Calculated properties

When LaPd2Sr [P4/mmm] is calculated with WC, the enthalpy of formation is -0.7 eV per atom.
When tristrontium tungstate [C2/m] is calculated with DFT-r2SCAN, the enthalpy of formation is -3.0 eV per atom.
When Hf2ZrTaTi8 [C2/m] is calculated with SevenNet-l3i5 (machine-learned potential), the enthalpy of formation is 0.0 eV per atom.
We ran r2SCAN+D3(BJ)-ATM on As2Cu3KRb2 [R-3m] and found that its enthalpy of formation is -0.3 eV per atom.
We ran DFT-HSE06 on CaCdCu4O6 [Pmm2] and found that its enthalpy of formation is -0.9 eV per atom.
We ran DFT-r2SCAN on Nb2Si [P63/mmc] and found that its enthalpy of formation is -0.4 eV per atom.
When Mg3Sr [Fm-3m] is calculated with MACE-MPA-0 (machine-learned potential), the enthalpy of formation is 0.0 eV per atom.
When Th2N2Se [P-3m1] is calculated with DFT-PBEsol, the enthalpy of formation is -2.0 eV per atom.
When AlInMg6 [P4/mmm] is calculated with OFR2, the enthalpy of formation is 0.0 eV per atom.
We ran DFT-HSE06 on Al5CdPt [P4/mmm] (remark: doubtful: it includes the strain energy of another functional's geometry) and found that its enthalpy of formation is -0.3 eV per atom.
When Cd3SSe2 [Immm] is calculated with PBEsol+D3(BJ) (remark: doubtful: it includes the strain energy of another functional's geometry), the enthalpy of formation is -0.5 eV per atom.
When IrAuIn2 [Fm-3m] is calculated with TPSS, the enthalpy of formation is 0.0 eV per atom.
When Mn2OSe [Fdd2] is calculated with DFT-PBEsol (remark: doubtful: it relaxed to a cell whose proportions differ from the given one's by over 8%), the enthalpy of formation is -0.9 eV per atom.
When GeSSeSn [R3m] is calculated with MACE-MPA-0 (machine-learned potential), the enthalpy of formation is -0.3 eV per atom.
We ran DFT-HSE06 on HfInNTi [P-3m1] and found that its enthalpy of formation is -1.1 eV per atom.
We ran RPA@r2SCAN on CdY2Ag [P4/mmm] and found that its enthalpy of formation is -0.3 eV per atom.
We ran SevenNet-0 (machine-learned potential) on Al2Ni [Fm-3m] and found that its enthalpy of formation is -0.5 eV per atom.
We ran r2SCAN-L on GaGeNi2Sr2 [P4mm] and found that its enthalpy of formation is -0.4 eV per atom.
When CGe2Si3 [Imm2] is calculated with revTPSS (remark: doubtful: it includes the strain energy of another functional's geometry), the enthalpy of formation is 0.1 eV per atom.
When As2Ba3H3SbZn3 [R3] is calculated with PET-OMAD-S (machine-learned potential), the enthalpy of formation is -0.7 eV per atom.
We ran N12 on Al2Mo3Nb2Ta [C2] and found that its enthalpy of formation is -0.3 eV per atom.
We ran DFT-r2SCAN on Na2Rb2S3SeZr [P1] and found that its enthalpy of formation is -1.5 eV per atom.
When AlN2SiZr4 [P-6m2] is calculated with DFT-r2SCAN, the enthalpy of formation is -1.2 eV per atom.
When AgBO4Zn2 [I-42m] is calculated with rVV10 (remark: doubtful: it includes the strain energy of another functional's geometry), the enthalpy of formation is -1.6 eV per atom.